{"formula": "H8Zn3P2O12", "sg": "P21/c", "xc": "GGA-PBEsol", "lowest optical phonon at the zone centre (negative if imaginary) [cm⁻¹]": 72.67}
{"formula": "Y2Al3Si2", "sg": "C2/m, no. 12", "xc": "HSE", "bulk modulus [GPa]": 91}
{"formula": "Cd5ZnSSe5", "sg": "P3m1, no. 156", "case": "-3% biaxial strain in the (0001) plane", "xc": "PBE0-1/3", "calculated smallest direct gap [eV]": 2.688}
{"formula": "Ba3FeSn2O9", "sg": "P-3m1", "case": "at 10 GPa", "xc": "sX-LDA", "calculated band gap [eV]": 0.00}
{"formula": "Mg2SnS2Te", "sg": "I4/mmm, no. 139", "xc": "DFT-LDA", "calculated band gap [eV]": 0.00}
{"formula": "YPd2In3", "sg": "P6/mmm, no. 191", "xc": "r2SCAN+D3(BJ)", "density of states within about 0.2 eV of the Fermi level [states/eV per atom]": 0.387}
{"formula": "Ba3As2S8", "sg": "P-3m1, no. 164", "case": "-0.75% biaxial strain in the (0001) plane", "xc": "r²SCAN", "onset of strong absorption (10 per μm) [eV]": 3.386, "reflectance at 589 nm [%]": 19.36, "refractive index at 589 nm": 2.569, "extinction coefficient at 589 nm": 0.063, "refractive index at 193 nm": 2.395, "extinction coefficient at 193 nm": 1.760}
{"formula": "ordered Mg0.6Zn0.3Hg0.1S0.2Te0.8", "sg": "Cm, no. 8", "case": "+2% biaxial strain in the (100) plane, other dimensions held", "xc": "GGA-PBEsol", "energy relative to the unstrained cell [meV/atom]": 6.628, "mean in-plane stress, positive in tension [GPa]": 1.711}
{"formula": "Mg2Cd5STe6", "sg": "Cm, no. 8", "xc": "HSE", "calculated band gap [eV]": 1.76}
{"formula": "AsS2", "sg": "P-3m1, no. 164", "xc": "r2SCAN+D3(BJ)", "bulk modulus [GPa]": 42}
{"formula": "C4O2S4", "sg": "P2_1/c, no. 14", "case": "at 0.5 GPa", "xc": "HISS", "calculated band gap [eV]": 3.90}
{"formula": "Ga2AlAs3", "sg": "Cm, no. 8", "xc": "GGA-PBEsol", "bulk modulus [GPa]": 70}